First-principles data

Within PBEsol+SOC, bcc Fe (space group Im-3m) (+2% biaxial strain in the (110) plane) is found to have a DOS near E_F (about ±0.2 eV) of 0.946 states/eV per atom, a maximum site-projected spin moment of 2.135 μ_B and a maximum absolute site-resolved orbital moment m_orb of 0.047 μ_B. In experiments on unstrained Fe (bcc, Im-3m), the ordered moment is 2.22 μB (for Fe, polarised neutron diffraction).